a-HfO2 with an OH site density of 6.7 sites/nm², reaction Ru(tmm)(CO)3 → Ru(tmm)(CO)2* + CO (Ru(tmm)(CO)3 = tricarbonyl(trimethylenemethane)ruthenium) at a full inhibitor layer of trimethoxy(propyl)silane (bound by Si(nPr)(OMe)3 + H* → SiC5H13O2* + CH4O; 2.5 per nm²), 1.19 nm² supercell, gas pressure 10 Pa; transition-state theory on optB88-vdW//r²SCAN+rVV10 (remark: not checked against measurements; from a constrained structure, not a true saddle; one patch of a glass that a learned potential made; the final products' energy is unknown; with estimated vibrations); lg(r_net / s⁻¹) per site, competing pathways excluded, T = 150 °C: -53.6; lg(r_net / s⁻¹) per site, competing pathways excluded, T = 250 °C: -43.4; lg(r_net / s⁻¹) per site, competing pathways excluded, T = 350 °C: -36.5
gas-phase reaction MoCl5 + SiF(OH)(OSiH3)2 → Mo(OSiF(OSiH3)2)Cl4 + HCl, second reactant: a molecular model of a silanol beside a fluoride; surface modeled: silica; transition-state theory with Eckart tunneling on ωB97M-V//ωB97X-D3(BJ) (remark: not checked against measurements); base-10 logarithm of the limiting high-pressure rate constant k∞ in cm³ molecule⁻¹ s⁻¹ at 100 °C: -18.2; base-10 logarithm of the limiting high-pressure rate constant k∞ in cm³ molecule⁻¹ s⁻¹ at 200 °C: -18.0; base-10 logarithm of the limiting high-pressure rate constant k∞ in cm³ molecule⁻¹ s⁻¹ at 300 °C: -17.9; base-10 logarithm of the limiting high-pressure rate constant k∞ in cm³ molecule⁻¹ s⁻¹ at 400 °C: -17.7
amorphous-phase InGaZnO4, O atom (neighbours Ga at 1.91 Å (which has 3 O), Zn at 2.02 Å (4 O), Zn at 2.07 Å (4 O), Zn at 2.08 Å (4 O); 2.74 Å from the defect) at an O vacancy (charge 0; the missing O was bonded to 2 Ga and 1 Zn; nearest metals Ga at 1.4 Å, Ga at 1.5 Å, Zn at 2.8 Å, In at 2.9 Å and In at 3.4 Å), convolved with a 1 eV broadening function, energies calibrated on the observed peak of ZnO; r²SCAN with a full core hole (remark: such values missed their lab check; a learned potential made the glass; includes a lasting rearrangement of the glass); O K-edge absorption onset at a cross section of 0.25 Mb: 532.07 eV; absorption-weighted mean photon energy ⟨E⟩ at the O K edge from 528 to 548 eV: 538.53 eV; location of the 1st of 3 maxima in the O K-edge absorption cross-section: 534.1 eV; E_peak (O K-edge XAS, 2nd of 3 peaks): 537.4 eV; energy position of peak 3 of 3 in the O K-edge absorption spectrum: 546.2 eV
formation of neutral [Hf(OH)4(H2O)2] plus H2O and H⁺ from the [Hf(OH)3(H2O)4]⁺ cation in water; PBE0-D3(BJ)/SMD//B3LYP-D4 with 12 explicit outer waters (remark: the same calculation in ωB97M-V/SMD missed its lab check; the method's mean absolute error on like measurements is 2.2 log units); pKa (25 °C): 3.4
monoclinic HfO2(010) sandwiched between TiN(001) electrodes with an excess of 7.5 O atoms/nm², O atom (bonded to 1 Ti at 1.96 Å and 2 Hf at 2.14 to 2.17 Å; 2.8 Å from the defect's centre; 1.9 Å into the monoclinic HfO2(010) from the electrode's outer plane) at an N vacancy (in the electrode's outer plane) in a stack; r²SCAN ΔSCF (remark: atoms' shifts narrowly missed their lab check; one small model of the interface; includes a wider rearrangement of the stack; atoms move off their sites; the shift's zero is unsure by a few tenths of an eV); ΔBE(O 1s) vs. the defect-free m-HfO2(010) mean at 3–5.5 Å from the metal: -0.03 eV
thermal ALD of Ru on Ru(0001) from Ru3(CO)12, then CH3CH2I, then H2, doses: 10 Pa for 2 s then 100 Pa for 10 s then 100 Pa for 10 s, with 5 s purges; a mean-field microkinetic model on r²SCAN+rVV10//rev-vdW-DF2 (worse than guessing on published processes) (remark: this model missed its lab check; the model has no sink for the precursor's carbon, so any that stays limits growth; self-limited growth, with solid C favoured); net per-cycle Ru growth at 100 °C: 0.24 atoms/nm²
Ge–Si bond cleavage in GeH(SiH3)F-SiH3 (a cluster model of SiGe) by OH⁻ in aqueous solution, extra explicit waters: 3, etchant: 1 M, mechanism: associative; r²SCAN-D4/SMD//B3LYP-D4 (remark: this method missed its lab check; no saddle was found, so a constrained structure stands in for it); Gibbs energy of the second transition state relative to the separated reactants (Ge-O forms and Ge-Si breaks, 25 °C): 147.2 kJ/mol
Mg-Zr co-doped wurtzite AlN with 8.33% Mg and 8.33% Zr on the cation sites, (0001) film, in-plane biaxial strain -1%, a single quasi-random Al40Mg4Zr4N48 configuration; r²SCAN+rVV10; density: 3.553 g/cm^3; effective polar-mode frequency perpendicular to the c-axis: 649 cm^-1; c-axis effective polar phonon wavenumber: 558 cm^-1
the gas-phase ion-pair formation e⁻ + Ag(MeCp) → Ag⁺ + MeCp⁻ + e⁻; PBE0-D3(BJ)//ωB97X-D3(BJ) (remark: not checked against measurements); thermochemical reaction threshold ΔE(0 K): 7.42 eV
alpha-quartz silicon(IV) oxide (space group P3_221, trigonal), P–F complex (P_Si–F_O), charge +1, spin 1/2, about C1 symmetry, nucleus: Si with 4 O at 1.59 to 1.68 Å, 2.97 Å from the atom with the most spin, mean of 2 alike; HSE06 (remark: this charge is never the stable one); atomic spin population (Voronoi partitioning): 0.001 electrons; Nd↑ − Nd↓ in the atom's PAW sphere: 0.001 electrons
MgCp2 adsorbed on bare rutile TiO2(110), coverage 0.87 per nm², intact; r²SCAN+rVV10 (remark: partly dissociated, with a bond stretched by over 18%); shortest bond from adsorbate C to surface Ti: 2.53 Å; shortest bond from adsorbate Mg to surface O: 1.96 Å; maximum change in Mg–C bond length upon adsorption: 1.463 Å; largest Δd(C-C) on adsorption: 0.027 Å
N on O's site in amorphous In-Ga-Zn oxide (In:Ga:Zn = 1:4:1), at an O site originally bonded to Ga at 1.85 Å, Ga at 1.91 Å, Ga at 2.01 Å; HSE06 (remark: a learned potential made the glass; not checked against measurements, and a related check on crystals missed; one site in one model); incorporation energy of ½N2 into the O vacancy (initial charge 0, final charge -1, Fermi energy at the CBM, negative if exothermic): -0.27 eV; incorporation energy of ½N2 into the O vacancy (initial charge +2, final charge -1, Fermi energy at the CBM, negative if exothermic): -0.30 eV
3C-carborundum (space group F-43m, cubic), P interstitial (P_i); DD-RSH-CAM (remark: a lower state may be missing; a charge may not be stable; this method missed its lab check); lowest stable charge state: -1 e
Hf0.5Zr0.5O2:(Al,Ta) in the polar Pca2₁ phase, on 3.12% and 3.12% of cation sites respectively, fully relaxed (zero stress), one Hf15Zr15AlTaO64 SQS realization, single ferroelectric domain, Voigt axes 1 ∥ long lattice vector and 3 ∥ P counted from fluorite; LDA (remark: not checked against measurements); e33: -1.68 C/m²; e31: -1.52 C/m²; e32: -1.61 C/m²; e15: -0.24 C/m²; e24: 0.75 C/m²
W(110) (clean surface), tetrakis(dimethylamido)hafnium adsorbed on a full inhibitor layer of benzenethiol (bound by PhSH → C6H5* + S* + ½ H2; 2.0 per nm²), less one molecule per cell,, 1.48 nm² of surface per supercell; r²SCAN+rVV10; shortest hafnium–sulfur distance, from the molecule to an inhibitor: 2.83 Å; shortest adsorbate–surface N–W distance (N of the adsorbate, W of the surface): 2.23 Å; Δz of the precursor's Hf from the undisturbed layer's top heavy atom, positive above it: 0.9 Å; net molecular charge in the adsorbed state (Bader partitioning): -0.06 e
non-crystalline In–Ga–Zn oxide with [In]:[Ga]:[Zn] = 1:1:4, Zn atom (bonded to 4 O; 3.59 Å from the defect) at interstitial H (charge +1; as a hydroxyl; nearest metals Zn at 2.5 Å, Zn at 2.5 Å, Zn at 2.6 Å, Zn at 2.7 Å and Ga at 3.2 Å); LAK on r²SCAN geometries (remark: such values missed their lab check; a learned potential made the glass; the sign means little, as η is near 1); ⁶⁷Zn C_Q: 14.3 MHz